{"formula": "Cl/Si(001)-(2×1)", "case": "reaction SiH3(g) + Cl* → SiH3Cl(g) (abstraction by a radical) at a surface Si atom, 2.36 nm² supercell", "xc": "HSE06-D3(BJ)//r2SCAN+rVV10 with a ωB97M-V cluster correction", "remark": "not checked against measurements", "precursor-state adsorption energy before reaction (negative = bound) [eV]": -0.15, "energy of reaction between isolated reactants and isolated products [eV]": -0.54, "reaction energy ΔE, separated reactants → adsorbed products (before desorption) [eV]": -0.84, "energy required to desorb the gaseous product [eV]": 0.31}
{"formula": "niobium nitride", "sg": "P-6m2, no. 187", "case": "vacancy-mediated migration of cobalt, Nb-site substitutional–vacancy pair, vacancy also on the Nb site", "xc": "RPBE on r2SCAN geometries", "remark": "not checked against measurements; activation energies built on it missed their lab check", "Em in the (001) plane [eV]": 2.61, "upper bound on the migration barrier for three-dimensional diffusion [eV]": 3.54, "energy of the highest solute–vacancy exchange transition state above the lowest-energy solute–vacancy pair [eV]": 1.59}
{"formula": "wurtzite ZnO with Sr on 4.17% of the cation sites", "case": "stress-free, one quasi-random Zn46Sr2O48 cell", "xc": "r²SCAN", "remark": "not checked against measurements", "squared thickness-mode coupling factor k_t² [%]": 8.6}
{"formula": "bare RuAl(110) surface", "case": "surface Ru atom (bonded to 6 Al and 4 Ru, and to Cl of the adsorbate; level with the adsorbate-free surface's top heavy atom; one of 2 alike) beside intact adsorbed MoO2Cl2, 1.00 nm⁻² coverage", "xc": "RPBE ΔSCF on r2SCAN+rVV10 geometries", "remark": "its lab check passed, but had no case like this; partly dissociated, with a bond stretched by over 18%; at best metastable, as a reacted form is lower", "binding energy offset of the ruthenium 3d5/2 photoemission peak from the substrate's own peak [eV]": -0.10}
{"formula": "F segregant at the Ti-terminated Ir(111)/TiN(111) coincidence interface", "case": "1 solute per 1.02 nm², 16:13 surface unit cell match, twist angle 13.9°, TiN strain 0.8% and 0.8%", "xc": "GGA-PBEsol", "remark": "the same calculation in r2SCAN missed its lab check; an idealized interface, with no sites tried inside the TiN; the conductor would break within itself first", "Rice-Wang change in cleavage work per impurity atom (negative when embrittling), impurity left on the Ir side of the cleaved interface [eV]": -1.53}
{"formula": "cassiterite (tin dioxide)", "case": "Ti(Sn), charge +1, spin 1/2, about C2v symmetry, nucleus: Ti with 6 O at 1.85 to 2.21 Å, part of the defect, 2.21 Å from the atom with the most spin", "xc": "HSE", "remark": "transition-metal guests' couplings missed their lab check", "smallest-magnitude principal value of the ⁴⁷Ti hyperfine tensor [MHz]": 2.11, "intermediate-magnitude principal value of the ⁴⁷Ti hyperfine tensor [MHz]": 2.35, "⁴⁷Ti principal hyperfine coupling constant (largest in magnitude) [MHz]": 2.56, "core-polarization contribution to the ⁴⁷Ti isotropic hyperfine coupling [MHz]": -0.92}
{"formula": "isolated neutral K–As diatomic system", "case": "energies in the center-of-mass system, classical scattering by the repulsive branch of the lowest state identified", "xc": "scalar-relativistic r2SCAN", "remark": "not checked against measurements", "momentum transfer cross-section σmt at a collision energy of 100 eV [Å²]": 3.89, "momentum transfer cross-section σmt at a collision energy of 300 eV [Å²]": 2.27, "momentum transfer cross-section σmt at a collision energy of 1000 eV [Å²]": 1.11, "momentum transfer cross-section σmt at a collision energy of 3000 eV [Å²]": 0.543}
{"formula": "InGaZnO4 quenched into the amorphous state at 270 K ps⁻¹", "case": "O atom (bonded to 2 In and 1 Zn at 1.90 to 2.10 Å), quenched structure 5, no defects", "xc": "HSE06 on r2SCAN geometries", "remark": "such values missed their lab check; a learned potential made the glass; the sign means little, as η is near 1", "C_Q(¹⁷O) [MHz]": 5.99}